r2SCAN+rVV10 run on In₂₄VSi₁₁S₃₆ [P1, #1] (remark: the magnetic order is undecided) finished: max. atomic moment = 0.94 μB, magnetization = 0.01 T, FM stabilisation energy against the most favourable competing order = 0.0 meV per magnetic atom
DD-r2SCANH with spin-orbit coupling run on layered perovskite strontium pyroniobate [Cmc2₁, #36] finished: minimum direct energy gap less the fundamental gap with the dielectric-dependent hybrid DD-r²SCANH = 0.21 eV